Task: estimate the DFT (PBEsol) result for Mo2 S2 Se1 Te1 in P3m1 (remark: doubtful: it includes the strain energy of another functional's geometry).
Answer: formation energy from the elements -0.46 eV atom⁻¹

Task: estimate the HSE06 hybrid DFT result for Ag1 Ni1 Sr1 Zn2 in Cmcm.
Answer: formation energy from the elements -0.14 eV atom⁻¹